Calculated properties

## UCuP₂ [I4/mmm]
r²SCAN results
dNN(Cu–P): 2.39 angstrom
P–P nearest-neighbor distance: 2.67 angstrom
dNN(U–P): 2.83 angstrom

## Ba₂CuUO₆ [I4/mmm]
r²SCAN results
dNN(Cu–O): 1.98 angstrom
dNN(U–O): 2.02 angstrom
dNN(Ba–O): 2.89 angstrom

## Fe5Ni7 [C2/m]
r²SCAN results
dNN(Fe–Ni): 2.44 angstrom

## V₁₂Au₃Si [Pmmm]
r²SCAN results
V–V nearest-neighbor distance: 2.28 angstrom
dNN(V–Si): 2.59 angstrom
dNN(V–Au): 2.69 angstrom

## Ba₃Ag₃Sn [C2/m]
r²SCAN results
dNN(Ag–Sn): 2.82 angstrom
Ag–Ag nearest-neighbor distance: 2.83 angstrom
dNN(Ba–Ag): 3.48 angstrom

## Ca2Cu7Al [P-4m2]
r²SCAN results
Cu–Cu nearest-neighbor distance: 2.40 angstrom
dNN(Cu–Al): 2.47 angstrom
dNN(Ca–Cu): 3.01 angstrom

## Ba₆PtAu [P3̄1c]
r²SCAN results
dNN(Ba–Pt): 3.15 angstrom
dNN(Ba–Au): 3.30 angstrom

## MnAu₅Zn [P4/mmm]
r²SCAN results
dNN(Au–Zn): 2.61 angstrom
Au–Au nearest-neighbor distance: 2.87 angstrom
dNN(Mn–Au): 2.87 angstrom

## Ca₃Ag₈Zn₃ [Immm]
r²SCAN results
dNN(Ag–Zn): 2.57 angstrom
dNN(Ca–Ag): 3.16 angstrom

## SrMgRhGe2 [I-4m2]
r²SCAN results
dNN(Mg–Ge): 2.59 angstrom
dNN(Rh–Ge): 2.59 angstrom
dNN(Sr–Ge): 3.29 angstrom

## BaSr2In [Immm]
r²SCAN results
dNN(Sr–In): 3.42 angstrom
dNN(Ba–In): 3.86 angstrom

## Li₃CrU₂S₆ [P1̄]
r²SCAN results
dNN(Cr–S): 2.51 angstrom
dNN(Li–S): 2.57 angstrom
dNN(U–S): 2.71 angstrom

## Ti₂VRu₃ [P4/mmm]
r²SCAN results
dNN(V–Ru): 2.62 angstrom
dNN(Ti–Ru): 2.64 angstrom

## triclinic calcium arsenate fluoride apatite
r²SCAN results
dNN(As–O): 1.68 angstrom
dNN(Ca–F): 2.30 angstrom
dNN(Ca–O): 2.30 angstrom

## Hf₂Co₂Cu [Immm]
r²SCAN results
Co–Co nearest-neighbor distance: 2.20 angstrom
dNN(Co–Cu): 2.48 angstrom
dNN(Hf–Co): 2.57 angstrom

## Ti₂CoNiRh₂Al₂ [P4̄m2]
r²SCAN results
dNN(Ti–Co): 2.58 angstrom
dNN(Ti–Rh): 2.58 angstrom
dNN(Co–Al): 2.59 angstrom
dNN(Ni–Al): 2.59 angstrom
dNN(Rh–Al): 2.59 angstrom

## Mg₁₄FeSb [P6̄m2]
r²SCAN results
dNN(Mg–Fe): 3.04 angstrom
Mg–Mg nearest-neighbor distance: 3.06 angstrom
dNN(Mg–Sb): 3.14 angstrom

## CaIr₆In₆ [Immm]
r²SCAN results
dNN(Ir–In): 2.74 angstrom
dNN(Ca–In): 3.01 angstrom

## TiIr3Zn2 [Cmmm]
r²SCAN results
dNN(Ti–Ir): 2.59 angstrom
dNN(Ir–Zn): 2.60 angstrom

## vaterite calcium carbonate (Ama2 model)
r²SCAN results
dNN(C–O): 1.28 angstrom
dNN(Ca–O): 2.35 angstrom

## LaZrCo10 [Pmmm]
r²SCAN results
Co–Co nearest-neighbor distance: 2.36 angstrom
dNN(Zr–Co): 2.70 angstrom
dNN(La–Co): 2.93 angstrom

## PtAu₂Bi₆ [P3̄1m]
r²SCAN+rVV10 results
dNN(Pt–Bi): 2.81 angstrom
dNN(Au–Bi): 2.85 angstrom

## NbPd₉Au₂ [P4/mmm]
r²SCAN results
dNN(Nb–Pd): 2.73 angstrom
Pd–Pd nearest-neighbor distance: 2.73 angstrom
dNN(Pd–Au): 2.80 angstrom

## Ba₃GaPu₂O₉ [P3̄m1]
r²SCAN results
dNN(Ga–O): 2.02 angstrom
dNN(Pu–O): 2.15 angstrom
dNN(Ba–O): 2.93 angstrom